Calculated properties

Si₂GeO₆ (space group C222, orthorhombic) ((001) biaxial strain, ε = -0.8%) was studied in GGA-PBEsol, where its calculated lowest direct band-gap energy E_dir equals 4.636 eV. Al3P3N8 (space group P-6) was studied in DFT-LDA, where its E_f equals -1.01 eV/atom.